We ran PBE+U on EuRu2CP in Cmcm and found that its total magnetic moment per atom is 0.00 Bohr magnetons per atom.
When CuAu-I Ga0.5Al0.5As is calculated with HSE06@PBE, the computed minimum direct band gap is 2.016 eV.
We ran LDA on ordered Zr0.5Ti0.5Si in Cmmm and found that its average volume per atom is 15.6 A^3/atom.
We ran GGA-PBEsol on IrNi3Si4 in Pm ((010) plane strained biaxially by +1.5%, remaining dimensions unchanged) and found that its computed bandgap is 0.00 eV.
When KAsCO in R3m is calculated with r²SCAN, the a-axis length is 4.928 Å, the c is 15.67 Å, the crystallographic density Dx is 2.147 g/cm3 and the mean nearest-neighbor separation is 1.753 Å.
When Cd2TiMnO6 in P4/mmm is calculated with r²SCAN (remark: doubtful), the mean density of states in a window of roughly ±0.2 eV centred on EF is 0.066 states/eV per atom and the spin polarization ratio near the Fermi energy is -31.32 %.
When BN in P-6m2 is calculated with r2SCAN+rVV10, the minimum optical phonon frequency ω_min at the Γ point (imaginary modes negative) is 54.99 cm^-1.
We ran GGA-PBE on GeSi13 in R3m ((0001) in-plane biaxial strain of +1%) and found that its electron band mass is 0.28 m_0.
We ran GGA-PBEsol on GaSbP2 in P-4m2 (remark: without LO-TO splitting) and found that its highest optical phonon frequency at Γ is 305 cm^-1.
When ZrPt2NiGe4 in Pm is calculated with LDA, the mean density of states in a window of roughly ±0.2 eV centred on EF is 0.510 states/eV per atom.
When Li2MgPb in Fm-3m is calculated with SCAN, the computed bandgap is 0.00 eV.
We ran GGA-PBE on Hf3Ru2CoAs3 in Amm2 and found that its longest center-to-vertex distance in the Ru coordination polyhedron is 3.055 Å.
We ran r²SCAN on Mg3ZnTe4 in P-43m (remark: doubtful) and found that its average volume per atom is 32.4 A^3/atom.
When silver fluoride (AgF) in Pm-3m is calculated with GGA-PBEsol, the ⟨vF⟩ is 1.985 10⁵ m/s.
When MgInAlO4 in R3m (at a pressure of 1.5 GPa) is calculated with HSE, the computed minimum direct band gap is 4.326 eV.
When Al2PAs in R3m is calculated with GGA-PBE, the c13 is 37.29 GPa, the c33 is 149.2 GPa, the c44 is 38.15 GPa, the Voigt-Reuss-Hill Poisson ratio ν_VRH is 0.257, the Vickers hardness HV from an empirical formula is 6.533 GPa and the polycrystalline longitudinal sound velocity is 6.643 km/s.